We ran PBE+D3 on the (11-20) surface of CdHgSSe [R3m] (8.6 Å film) (remark: doubtful: it includes the strain energy of another functional's geometry) and found that its surface energy is 0.39 J m-2.
We ran DFT (PBEsol) on Hf2GeSi3N8 [Pm] and found that its cell volume per atom is 12.6 Å³ per atom.
When the (110) surface of diamond-cubic Ge [Fd-3m] (8.0 Å film, hydrogen-capped) is calculated with DFT (PBEsol), the ionisation energy is 4.42 eV.
When the (1 0 0) surface of tetragonal SrCaTi₂O₆ [I-42m, tetragonal] (5.5 Å slab) is calculated with DFT (PBE), the EA is 2.39 eV.
When the (0 1 0) surface of monoclinic InGa₂Sb₃ [Cm, monoclinic] (20.2 Å slab) is calculated with DFT (PBEsol), the calculated band gap E_g is 0.41 eV.
We ran DFT (PBEsol) on vanadium substituting for tungsten in orthorhombic HfWO₄ [Cmmm, orthorhombic] (1 out of 4) and found that its substitution energy E_sub is -2.28 eV.
We ran PBE0 on Ge substituting for P in Al3PAs2 [P3m1] (under +1.2% of biaxial strain in the (0001) plane ({111} on the underlying cubic axes), 1 in 4) (remark: doubtful) and found that its total magnetization of the cell is 0.500 μ_B and its maximum spin magnetic moment on a single atom is 0.113 μ_B.
We ran DFT (LDA) on the (1 1 0) surface of cubic CoCuAl [F-43m, cubic] (7.7 Å slab) and found that its magnetic moment per atom is 0.45 μ_B/atom.
We ran DFT (PBEsol) on the (001) surface of AuBe [P213] (7.0 Å film) and found that its surface energy is 1.35 J m-2.
When a neutral Hf vacancy in WHfS2Te2 [P-6m2] (24-atom cell) is calculated with DFT (PBE) (remark: doubtful), the electronic density of states near the Fermi level (within about 0.4 eV) is 0.340 states/eV per atom.
We ran PW91 on the (11-20) surface of rhombohedral TaGe₂Sb [R3m, rhombohedral] (3.7 Å slab) and found that its EA is 4.38 eV.
We ran DFT (r2SCAN) on rhombohedral Al₂TeSe [R3m, rhombohedral] and found that its calculated band gap E_g is 1.12 eV.
We ran PBE+D3(BJ) on Sb(Te) in trigonal Hf₃SSe₄Te [P3m1, trigonal] (1 out of 4) and found that its substitution energy E_sub is 1.24 eV.
We ran revPBE on palladium and found that its calculated band gap E_g is 0.00 eV. Experiment gives Pd (Fm-3m) a band gap of 0 eV (a metal, no gap).
We ran SevenNet-l3i5+D3(BJ) (machine-learned potential) on the (0001) surface of beta-silicon nitride [P6₃/m, hexagonal] (7.3 Å slab) and found that its surface energy is 3.11 J m-2. Experiment gives Si3N4 (phase not stated) a mean surface energy of 1.8 J/m² (powder, clean, not oxidised).
We ran DFT (PBEsol) on trigonal ScInAlN₃ [P3m1, trigonal] and found that its calculated largest E_g near the Fermi energy is 1.614 eV and its calculated E_LUMO − E_HOMO is 1.614 eV.